First-principles data

When the reaction O-[C5H13O2Si]* + Hf(MeCp)2Me(OMe) → O-Hf(MeCp)2(OMe)* + [C5H13O2Si]Me (Hf(MeCp)2Me(OMe) = methoxo(methyl)bis(methylcyclopentadienyl)hafnium) at a full inhibitor layer of trimethoxy(propyl)silane (bound by Si(nPr)(OMe)3 + H* → SiC5H13O2* + CH4O; 2.8 per nm²), less one molecule per cell, on amorphous SiO$_{2}$ with 4.1 OH/nm² (1.45 nm² surface unit cell) is calculated with ωB97M-V//r²SCAN+rVV10 (remark: not checked against measurements; a spectator ligand has slipped on or left its metal; an unconfirmed saddle; one patch of a glass that a learned potential made; the slab has a lower form), the transition-state energy referenced to the reactants at infinite separation is 1.43 eV and the transition-state energy relative to the adsorbed state is 2.45 eV.